Simulation summary

compound	symmetry	case	theory	average outward displacement of the defect's nearest neighbors [Å]	maximum atomic displacement in the host lattice [Å]
Pb2SnS2Se	P3m1, trigonal	point defect V_Pb^× (next to 3 S and 3 Se), supercell size: 24 atoms	DFT (PBE)	0.210	0.349